Computed values

compound & system & theory & remark & initial-state O 1s core-level shift (CLS) from the mean O binding energy in the defect-free film [eV] & initial-state contribution to the O 1s binding energy shift, referenced to the same atom with no defect present [eV] \\
\hline
InGaZnO$_4$ (amorphous, low density, 5.53 g/cm³) & O atom (bonded to 1 In and 2 Ga; 3.63 Å from the defect) at an O vacancy holding two H (charge 0; as two H on metals; the missing O was bonded to 2 In and 2 Zn; nearest metals In at 2.0 Å, Zn at 2.2 Å, In at 2.3 Å, Zn at 2.5 Å and Zn at 3.5 Å) & DFT-r2SCAN & not checked against measurements; a learned potential made the glass; with the core hole its sign may differ & 0.05 & -0.03 \\